Simulation summary

am-InGaZnO₄, Ga atom (bonded to 4 O; 2.75 Å from the defect) at an O vacancy (charge +2; the missing O was bonded to 2 In, 1 Ga and 1 Zn; nearest metals Zn at 2.5 Å, In at 2.5 Å, Ga at 2.7 Å, In at 2.8 Å and Zn at 3.1 Å)
functional: HSE06 on r2SCAN geometries
remark: such values missed their lab check; a learned potential made the glass
quadrupole coupling C_Q of ⁷¹Ga: -15.7 MHz